Q: What does r2SCAN give for AuInSe2 (space group P-421m)?
A: The band edge's slope at 300 K (conduction edge at a fixed lattice) is -0.50 meV/K, the band edge's zero point shift (conduction edge at a fixed lattice) is -40 meV and the band edge's shift at 300 K (conduction edge at a fixed lattice) is -166 meV.

Q: What does r2SCAN give for trechmannite (AgAsS2)?
A: The band edge's slope at 300 K (conduction edge at a fixed lattice) is -0.48 meV/K, the band edge's zero point shift (conduction edge at a fixed lattice) is -112 meV and the band edge's shift at 300 K (conduction edge at a fixed lattice) is -210 meV.

Task: estimate the r2SCAN result for Ba2GeSe4 (space group P21/m).
Answer: band edge's slope at 300 K (valence edge at a fixed lattice) 0.30 meV/K, band edge's zero point shift (valence edge at a fixed lattice) 70 meV and band edge's shift at 300 K (valence edge at a fixed lattice) 137 meV

Q: What does r2SCAN give for ordered ZnSe0.5S0.5 (space group R3m)?
A: The band edge's slope at 300 K (valence edge at a fixed lattice) is 0.20 meV/K, the band edge's zero point shift (valence edge at a fixed lattice) is 44 meV and the band edge's shift at 300 K (valence edge at a fixed lattice) is 85 meV.

Task: estimate the r2SCAN result for CoAs2 (space group P21/c) (remark: By 300 K the gap moves by over half of itself, which is too much for a theory of second order).
Answer: band edge's slope at 300 K (valence edge at a fixed lattice) 0.15 meV/K, band edge's zero point shift (valence edge at a fixed lattice) 29 meV and band edge's shift at 300 K (valence edge at a fixed lattice) 58 meV

Q: What does r2SCAN give for PtS (platinum monosulfide) (space group P42/m)?
A: The band edge's slope at 300 K (valence edge at a fixed lattice) is 0.05 meV/K, the band edge's zero point shift (valence edge at a fixed lattice) is 9 meV and the band edge's shift at 300 K (valence edge at a fixed lattice) is 20 meV.

Q: What does r2SCAN give for Y2HfS5 (space group Pnma)?
A: The band edge's slope at 300 K (conduction edge at a fixed lattice) is -0.14 meV/K, the band edge's zero point shift (conduction edge at a fixed lattice) is -46 meV and the band edge's shift at 300 K (conduction edge at a fixed lattice) is -71 meV.

Q: What does r2SCAN give for ordered Hf0.75Zr0.25O2 (space group I-42m)?
A: The band edge's slope at 300 K (valence edge at a fixed lattice) is 0.43 meV/K, the band edge's zero point shift (valence edge at a fixed lattice) is 250 meV and the band edge's shift at 300 K (valence edge at a fixed lattice) is 325 meV.

Task: estimate the r2SCAN result for Zn2Mo3O8 (space group P63mc).
Answer: band edge's slope at 300 K (conduction edge at a fixed lattice) -0.17 meV/K, band edge's zero point shift (conduction edge at a fixed lattice) -296 meV and band edge's shift at 300 K (conduction edge at a fixed lattice) -321 meV

Q: What does r2SCAN give for half-Heusler ScNiSb?
A: The band edge's slope at 300 K (conduction edge at a fixed lattice) is -0.10 meV/K, the band edge's zero point shift (conduction edge at a fixed lattice) is -18 meV and the band edge's shift at 300 K (conduction edge at a fixed lattice) is -37 meV.

Q: What does r2SCAN give for α-quartz silicon dioxide (space group P3221)?
A: The band edge's slope at 300 K (valence edge at a fixed lattice) is 0.37 meV/K, the band edge's zero point shift (valence edge at a fixed lattice) is 452 meV and the band edge's shift at 300 K (valence edge at a fixed lattice) is 512 meV.

Q: What does r2SCAN give for ordered Sn0.75Ge0.25O2 (space group Immm)?
A: The band edge's slope at 300 K (valence edge at a fixed lattice) is 0.23 meV/K, the band edge's zero point shift (valence edge at a fixed lattice) is 207 meV and the band edge's shift at 300 K (valence edge at a fixed lattice) is 240 meV.

Task: estimate the r2SCAN result for In6WO12 (space group R-3).
Answer: band edge's slope at 300 K (valence edge at a fixed lattice) 0.56 meV/K, band edge's zero point shift (valence edge at a fixed lattice) 357 meV and band edge's shift at 300 K (valence edge at a fixed lattice) 461 meV

Q: What does r2SCAN give for zinc-blende cadmium telluride?
A: The band edge's slope at 300 K (conduction edge at a fixed lattice) is -0.14 meV/K, the band edge's zero point shift (conduction edge at a fixed lattice) is -13 meV and the band edge's shift at 300 K (conduction edge at a fixed lattice) is -51 meV.

Q: What does r2SCAN give for Cd4Te3Se (space group P-43m)?
A: The band edge's slope at 300 K (conduction edge at a fixed lattice) is -0.10 meV/K, the band edge's zero point shift (conduction edge at a fixed lattice) is -14 meV and the band edge's shift at 300 K (conduction edge at a fixed lattice) is -41 meV.

Task: estimate the r2SCAN result for pyrite-type zinc peroxide.
Answer: band edge's slope at 300 K (valence edge at a fixed lattice) 0.17 meV/K, band edge's zero point shift (valence edge at a fixed lattice) 168 meV and band edge's shift at 300 K (valence edge at a fixed lattice) 187 meV

Task: estimate the r2SCAN result for Ag2CdSnSe2S2 (space group C2).
Answer: band edge's slope at 300 K (valence edge at a fixed lattice) -0.13 meV/K, band edge's zero point shift (valence edge at a fixed lattice) 21 meV and band edge's shift at 300 K (valence edge at a fixed lattice) -25 meV

Task: estimate the r2SCAN result for Heusler Fe2TiSi.
Answer: band edge's slope at 300 K (valence edge at a fixed lattice) 0.06 meV/K, band edge's zero point shift (valence edge at a fixed lattice) 22 meV and band edge's shift at 300 K (valence edge at a fixed lattice) 31 meV

Q: What does r2SCAN give for SrTaF7 (space group P21/m)?
A: The band edge's slope at 300 K (valence edge at a fixed lattice) is 1.29 meV/K, the band edge's zero point shift (valence edge at a fixed lattice) is 504 meV and the band edge's shift at 300 K (valence edge at a fixed lattice) is 744 meV.

Q: What does r2SCAN give for Al4CO4 (aluminum tetraoxycarbide) (space group Cmc21)?
A: The band edge's slope at 300 K (valence edge at a fixed lattice) is 0.48 meV/K, the band edge's zero point shift (valence edge at a fixed lattice) is 510 meV and the band edge's shift at 300 K (valence edge at a fixed lattice) is 589 meV.

Task: estimate the r2SCAN result for Ba2AlSbO6 (space group Fm-3m).
Answer: band edge's slope at 300 K (conduction edge at a fixed lattice) -0.12 meV/K, band edge's zero point shift (conduction edge at a fixed lattice) -126 meV and band edge's shift at 300 K (conduction edge at a fixed lattice) -138 meV

Q: What does r2SCAN give for Mg2Mo3O8 (space group P63mc)?
A: The band edge's slope at 300 K (valence edge at a fixed lattice) is 0.51 meV/K, the band edge's zero point shift (valence edge at a fixed lattice) is 538 meV and the band edge's shift at 300 K (valence edge at a fixed lattice) is 611 meV.

Task: estimate the r2SCAN result for AgCdGaTe3 (space group Cm).
Answer: band edge's slope at 300 K (conduction edge at a fixed lattice) -0.10 meV/K, band edge's zero point shift (conduction edge at a fixed lattice) -11 meV and band edge's shift at 300 K (conduction edge at a fixed lattice) -36 meV

Task: estimate the r2SCAN result for pseudobrookite-type aluminium titanate.
Answer: band edge's slope at 300 K (valence edge at a fixed lattice) 0.24 meV/K, band edge's zero point shift (valence edge at a fixed lattice) 281 meV and band edge's shift at 300 K (valence edge at a fixed lattice) 311 meV

Q: What does r2SCAN give for cubic boron phosphide?
A: The band edge's slope at 300 K (valence edge at a fixed lattice) is 0.07 meV/K, the band edge's zero point shift (valence edge at a fixed lattice) is 61 meV and the band edge's shift at 300 K (valence edge at a fixed lattice) is 71 meV.

Task: estimate the r2SCAN result for hexagonal InGaO3 (space group P63/mmc).
Answer: band edge's slope at 300 K (valence edge at a fixed lattice) 0.47 meV/K, band edge's zero point shift (valence edge at a fixed lattice) 267 meV and band edge's shift at 300 K (valence edge at a fixed lattice) 339 meV

Task: estimate the r2SCAN result for Ca3Al2O6 (tricalcium aluminate) (space group I4/mmm).
Answer: band edge's slope at 300 K (valence edge at a fixed lattice) 0.13 meV/K, band edge's zero point shift (valence edge at a fixed lattice) 272 meV and band edge's shift at 300 K (valence edge at a fixed lattice) 282 meV

Task: estimate the r2SCAN result for calcite-type aluminum orthoborate.
Answer: band edge's slope at 300 K (conduction edge at a fixed lattice) -0.19 meV/K, band edge's zero point shift (conduction edge at a fixed lattice) -352 meV and band edge's shift at 300 K (conduction edge at a fixed lattice) -370 meV

Task: estimate the r2SCAN result for CuAu-I ordered In0.5Ga0.5As.
Answer: band edge's slope at 300 K (valence edge at a fixed lattice) 0.12 meV/K, band edge's zero point shift (valence edge at a fixed lattice) 16 meV and band edge's shift at 300 K (valence edge at a fixed lattice) 41 meV

Task: estimate the r2SCAN result for Ca2ZnN2 (space group I4/mmm).
Answer: band edge's slope at 300 K (valence edge at a fixed lattice) 0.09 meV/K, band edge's zero point shift (valence edge at a fixed lattice) 89 meV and band edge's shift at 300 K (valence edge at a fixed lattice) 99 meV

Q: What does r2SCAN give for arsenopyrite-type RuSbS?
A: The band edge's slope at 300 K (conduction edge at a fixed lattice) is -0.24 meV/K, the band edge's zero point shift (conduction edge at a fixed lattice) is -53 meV and the band edge's shift at 300 K (conduction edge at a fixed lattice) is -97 meV.

Q: What does r2SCAN give for Sr2GeO4 (space group P21/c)?
A: The band edge's slope at 300 K (valence edge at a fixed lattice) is 0.90 meV/K, the band edge's zero point shift (valence edge at a fixed lattice) is 577 meV and the band edge's shift at 300 K (valence edge at a fixed lattice) is 753 meV.